Computed values

ωB97X-D3(BJ) gives gaseous SnH(OH)2 (name: hydridodihydroxotin) a lowest spin population of any hydroxido ligand from Hirshfeld analysis of 0.09 and a maximum spin population on an individual hydroxide ligand from Hirshfeld analysis of 0.11.
ωB97X-D3(BJ) gives gaseous SnCl(OH)3⁻ (doublet, anion of: chlorotrihydroxotin) a lowest spin population of any hydroxido ligand from Hirshfeld analysis of 0.05 and a maximum spin population on an individual hydroxide ligand from Hirshfeld analysis of 0.15.
ωB97X-D3(BJ) gives gaseous MoO2(OH)2⁻ (doublet, anion of: dihydroxodioxomolybdenum) a lowest spin population of any hydroxido ligand from Hirshfeld analysis of 0.05 and a maximum spin population on an individual hydroxide ligand from Hirshfeld analysis of 0.06.
ωB97X-D3(BJ) predicts that gaseous GeCl(OH)3⁻ (doublet, anion of: chlorotrihydroxygermane) has a lowest spin population of any hydroxido ligand from Hirshfeld analysis of 0.06 and a maximum spin population on an individual hydroxide ligand from Hirshfeld analysis of 0.13.
ωB97X-D3(BJ) predicts that gaseous GeMe(OH)2 (name: dihydroxo(methyl)germanium) has a lowest spin population of any hydroxido ligand from Hirshfeld analysis of 0.09 and a maximum spin population on an individual hydroxide ligand from Hirshfeld analysis of 0.11.
ωB97X-D3(BJ) gives gaseous TiCl(OH)3⁻ (doublet, anion of: chlorotrihydroxotitanium) a lowest spin population of any hydroxido ligand from Hirshfeld analysis of 0.01 and a maximum spin population on an individual hydroxide ligand from Hirshfeld analysis of 0.04.
ωB97X-D3(BJ) gives gaseous ZrCp(OH)3⁺ (doublet, cation of: (cyclopentadienyl)trihydroxozirconium) a lowest spin population of any hydroxido ligand from Hirshfeld analysis of 0.00 and a maximum spin population on an individual hydroxide ligand from Hirshfeld analysis of 0.06.
ωB97X-D3(BJ) gives gaseous SnCl(OH)3⁺ (doublet, cation of: chlorotrihydroxotin) a lowest spin population of any hydroxido ligand from Hirshfeld analysis of 0.00 and a maximum spin population on an individual hydroxide ligand from Hirshfeld analysis of 0.51.